DFT (PBEsol) run on rhombohedral Ni6HfSi4 [R-3m], (11-20) slab, non-spin-polarized finished: E_surf = 2.1 J m-2
r2SCAN meta-GGA run on triclinic Mo3Nb8MnO32 [P1], (01-2) slab finished: E_surf = 0.5 J m-2
r2SCAN+U run on monoclinic FeAsO4 [P21/c], (11-2) surface (remark: perhaps lowered by a distortion) finished: E_surf = 0.8 J m-2
r2SCAN meta-GGA run on Sc5HfN6 [C2/m], (131) surface finished: E_surf = 1.5 J m-2